DFT results

1. trigonal N₄Sn₃Ta₈ (P3̄): r²SCAN calculated density 12.82 g cm⁻³, E_coh 6.73 eV/atom, density of states at the Fermi energy 0.391 per eV per atom
2. MoB (I41/amd), (001) surface: r²SCAN γ_surf 2.90 J/m²
3. Zn4TeSe2S (I-42m), (102) surface: r²SCAN γ_surf 0.40 J/m²
4. rhombohedral F₁₂InNa₃Zn₄ (R3): r2SCAN+rVV10 B0 86 GPa
5. tetragonal Bi₂NiSm₅(100) surface (I4/mcm): r²SCAN γ_surf 0.68 J/m²
6. Ag12V12BrF71 (Pm): HSE06 computed energy band gap 1.63 eV
7. tetragonal potassium tetraperoxovanadate (I4̄2m): r²SCAN enthalpy of formation -1.43 eV/atom
8. rhombohedral Al₁₇Co₂₁PdTe₂ (R3m): r²SCAN enthalpy of formation -0.42 eV/atom